{"compound": "rhombohedral CdPbSSe", "space_group": "No. 160", "system": "(11-20)-oriented surface, 8.3 Å slab", "method": "PBEsol", "calculated smallest direct gap [eV]": 1.747}
{"compound": "trigonal GaIn₂N₃", "space_group": "No. 156", "system": "Mg_In (site 2 of 2), 25% Mg-doped", "method": "r2SCAN", "lattice constant a [Å]": 3.370, "lattice constant c [Å]": 8.419, "mean distance from the doped site to its 4 nearest neighbours [Å]": 2.099, "change in volume per atom [%]": -2.672}